formula & space group & case & theory & result \\
\hline
Sc$_2$Rh$_5$B$_2$Ge & P4/mbm, No. 127 & Zr$_\text{Sc}$, site fraction 1/8 & DFT-r2SCAN & D(E) averaged from about 0.4 eV below to about 0.4 eV above E$_F$ 0.255 states/eV per atom \\
YHfSb & P4/nmm & - & PET-OMat-S (machine-learned potential) & bulk modulus 80 GPa \\